Simulation summary

We ran HSE06 on C_Hf near the a-HfO2/a-InGaZn4O7 interface (within a-HfO2, 1.2 Å beyond interface 1, first shell of 5 O) (remark: one site in one model; shallow levels aren't counted; includes a wider rearrangement of the stack) and found that its stable charge state q at EF = EV (amorphous InGaZn4O7) is 2 e and its thermodynamically stable charge state for EF at the a-InGaZn4O7 CBM is 0.00 e.